Simulation summary

At the r2SCAN level, CaLa2MgAl2 intermetallic in Cmmm shows a calculated bandgap of 0.00 eV.
At the r2SCAN level, Mn2Fe3Ni9P7 (manganese iron nickel phosphide) in P-6 shows a calculated bandgap of 0.00 eV.